Formula, System, Theory, Remark, ⁶⁷Zn NMR quadrupolar coupling parameter C_Q [MHz]
"gallium zinc oxide (amorphous, 1 Ga per 2 Zn)", "Zn atom (bonded to 4 O; 3.48 Å from the defect) at an O vacancy (charge 0; the missing O was bonded to 1 Ga and 2 Zn; nearest metals Ga at 1.5 Å, Zn at 1.5 Å, Zn at 2.1 Å, Ga at 3.2 Å and Zn at 3.4 Å)", LAK on r2SCAN geometries, such values missed their lab check; a learned potential made the glass, 13.8
amorphous Ga-Zn oxide (Ga:Zn = 1:5), "Zn atom (bonded to 5 O at 1.91 to 2.27 Å), defect-free, quenched sample 5", r2SCAN with semicore states, such values missed their lab check; a learned potential made the glass, -28.4